Formula, Symmetry, Theory, Remark, Formation energy [eV/atom]
ordered Cu5Al0.5In0.5, P-62m, DFT (LDA), -, 0.0
SrPb3Ti4O12, Amm2, MACE-MPA-0+D3(BJ) (machine-learned potential), -, -2.7
NaMg3CdP3, Pmm2, DFT (LDA), doubtful: it includes the strain energy of another functional's geometry, -0.4
Os2As2TeSe, P-1, DFT-r2SCAN, -, -0.3